- Ti2AgAl3 in R-3m, neutral Al vacancy, 24-atom cell: r2SCAN (remark: doubtful) net spin moment of the cell 9.307 μB, largest spin moment on one atom 1.028 μB
- MgAl2O4 in I41/amd, W substituting for Mg, 1 in 4: LDA net spin moment of the cell 3.973 μB, largest spin moment on one atom 2.895 μB
- Ca2VMnO7 in Cm, monoclinic, neutral O vacancy (site 5 of 5), periodic cell with 33 atoms: PBEsol+U net spin moment of the cell 8 μB, largest spin moment on one atom 2.852 μB
- ReSTe in F-43m, cubic, Re-site Sn, 1 in every 16 substituted: r2SCAN (remark: doubtful: the moment doesn't fit the electron count, so bands are partly filled on this k-mesh) net spin moment of the cell 1.75 μB, largest spin moment on one atom 0.442 μB